* MgFe2PdO6 in R3, #146: r²SCAN computed band gap 0.81 eV
* CuHg2GaS4 in I-4, #82: r²SCAN volume 22.0 Å³ per atom
* CoNb2O6 in P42/mnm, #136: r²SCAN largest atomic moment 2.56 μB, magnetisation 0.00 T, lead of parallel spins over the best other order -5 meV per magnetic atom
* In2GaAs3 in I-4m2, (116) surface: r²SCAN surface energy 0.59 J/m²
* kyanite-type Al2GeO5 in P-1: Boltzmann equation in r²SCAN share of the lattice thermal conductivity that is tunnelling between modes at 300 K by the Boltzmann equation in r2SCAN 2.98 %, ratio of the best direction's lattice thermal conductivity to the worst's at 300 K by the Boltzmann equation in r2SCAN 1.26, lattice thermal conductivity in its worst direction at 300 K by the Boltzmann equation in r2SCAN 19.13 W/(m K), mean width of the phonons, as a share of their frequency, at 300 K by the Boltzmann equation in r2SCAN 0.81 %, mean lattice thermal conductivity at 300 K by the Boltzmann equation in r2SCAN 21.35 W/(m K), mean lattice thermal conductivity in r2SCAN at 300 K in grains of 20 nm 5.24 W/(m K)
* Nb2C in P-3m1, #164: r²SCAN computed band gap 0.00 eV; vs observed: NbC0.5 (alloy, orthorhombic): band gap 0 eV (a metal, no gap)
* ZnAlPS in R3m, #160: PBEsol, with HSE06's band energies acoustic phonons' share of the electrons' resistance, to the nearest 5% 10 %, momentum relaxation time of electrons 46 fs, electron mobility from full matrix elements, along the best axis 220 cm²/(V s), size of the Seebeck coefficient with 10¹⁸ electrons per cm³, by that model 410 μV/K, electrons' density-of-states mass on HSE06's bands 0.82 mₑ, electron mobility in the basal plane, where the crystal is tetragonal, trigonal or hexagonal 220 cm²/(V s)
* Li2EuGeSe4 in I-42m, #121, temperature: 300: Boltzmann equation in the hybrid HSE06 (remark: without scattering by spins) mean lattice thermal conductivity at 300 K by the Boltzmann equation in HSE06 1.71 W/(m K), lattice thermal conductivity in its worst direction at 300 K by the Boltzmann equation in HSE06 1.41 W/(m K), ratio of the best direction's lattice thermal conductivity to the worst's at 300 K by the Boltzmann equation in HSE06 1.32
* MgZnTeS in P3m1: r²SCAN+rVV10 bulk modulus 54 GPa
* chalcopyrite NaPN2 (110) in I-42d, #122: r²SCAN surface energy 1.55 J/m²
* K2S3 in Cmc21, #36, temperature: 300: Boltzmann equation in the hybrid HSE06 mean lattice thermal conductivity at 300 K by the Boltzmann equation in HSE06 0.67 W/(m K), lattice thermal conductivity in its worst direction at 300 K by the Boltzmann equation in HSE06 0.59 W/(m K), ratio of the best direction's lattice thermal conductivity to the worst's at 300 K by the Boltzmann equation in HSE06 1.24, mean width of the phonons, as a share of their frequency, at 300 K by the Boltzmann equation in HSE06 6.68 %, share of the lattice thermal conductivity that is tunnelling between modes at 300 K by the Boltzmann equation in HSE06 27.84 %
* Ba5SbI4 in I4/m, #87: r²SCAN+rVV10 density 5.17 g/cm³, energy above competing phases -1 meV/atom, cohesive energy 3.60 eV/atom, states at Fermi level 0.53 per eV per atom